Computed values

With PET-MAD-S 1.6 (machine-learned potential), we obtain for In₂AlN₃ (P3m1) ((0001) in-plane biaxial strain of -3%) a mean atomic volume of 13 Å3/atom. With HSE06, we obtain for AuLaO₂ (P2₁/m) a maximum phonon frequency at Γ (simulation cell) of 641.2 1/cm. Calculations on Ba₂ZrPbO₆ (Fm3̄m) (+1% strain along [111], no Poisson relaxation) with WC yield an E_strained − E_unstrained of 1.079 meV atom⁻¹ and a σ_uniaxial (tensile > 0) of 2.352 GPa. Calculations on LaY₄Au (P4/mmm) with HSEsol+SOC yield a calculated band gap of 0.0 eV.